hexagonal Pd$_6$SrSb$_4$ (space group P$\bar{6}$m2) was studied in r2SCAN, where its ε$_2$ at 0.5 eV excluding the intraband (Drude) term equals 90, its ε$_2$ at 0.75 eV excluding the intraband (Drude) term equals 61, its ε$_2$ at 1 eV excluding the intraband (Drude) term equals 30, its ε$_2$ at 1.25 eV excluding the intraband (Drude) term equals 27, its ε$_2$ at 1.5 eV excluding the intraband (Drude) term equals 18 and its ε$_2$ at 2 eV excluding the intraband (Drude) term equals 11. monoclinic V$_2$NaRb$_3$O$_7$ (space group C2/m) was studied in r2SCAN, where its distance to the convex hull equals 0.0 meV/atom, its cohesive energy E$_c$ equals 4.96 eV per atom and its ρ equals 3.60 g/cm3. Mg3InGa2 (space group P4/mmm) was studied in r2SCAN, where its ρ × λ (worst axis) equals 8.81 ×10⁻¹⁶ Ω m². Within r2SCAN+rVV10, triclinic C$_{10}$H$_8$Cl$_3$N$_3$OS (space group P$\bar{1}$) is found to have an average Bader volume per C atom of 8.0 Å³, an average Bader volume per H atom of 6.7 Å³, an average Bader volume per O atom of 13.7 Å³, an average Bader volume per N atom of 14.2 Å³, an average Bader volume per S atom of 18.7 Å³ and an average Bader volume per Cl atom of 27.8 Å³.